Computed values

RPBE ΔSCF on r²SCAN+rVV10 geometries gives a surface Ti atom (bonded to 5 N, and to C of the adsorbate; 0.1 Å above the adsorbate-free surface's top heavy atom; one of 2 alike) beside intact adsorbed C2H2 on clean TiN(100) (0.86 nm⁻² coverage) (remark: its lab check passed, but had no case like this; its calibration, in a metal, may not carry over) a binding energy of the Ti 2p3/2 photoemission line (zero at the Fermi level, calibrated using one measured line) of 454.95 eV.